DFT results

sodium lithium dysprosium chloride Na2LiDyCl6 (space group R3) by r2SCAN+rVV10 => density 2.90 g/cm³, energy above competing phases 16 meV/atom
lutetium nitride LuN (space group Fm-3m) by DFT-r2SCAN => density 11.81 g/cm³, cohesive energy 6.63 eV/atom; vs experiment: density 11.592 g/cm³ (X-ray)
Zn3Se3·8H2O (space group Imm2) by r2SCAN+rVV10 => magnetic moment 0.00 μB per atom
K2ICl2 (space group I4/m) by DFT-r2SCAN => density 2.63 g/cm³, energy above competing phases 77 meV/atom, cohesive energy 2.82 eV/atom
CsRbHgCl4 (space group Ama2) by r2SCAN+rVV10 => volume 33.9 Å³ per atom
Cs2PdAs2 (space group Cmcm) by r2SCAN+rVV10 => density 5.50 g/cm³, energy above competing phases 223 meV/atom, cohesive energy 2.86 eV/atom, states at Fermi level 0.82 per eV per atom
CsSiI3 (space group R3m) by DFT-r2SCAN => density 4.15 g/cm³, energy above competing phases 129 meV/atom, cohesive energy 2.63 eV/atom
CoAs2O6 (space group P-31m) by r2SCAN+U => shear modulus 86 GPa, Young's modulus 221 GPa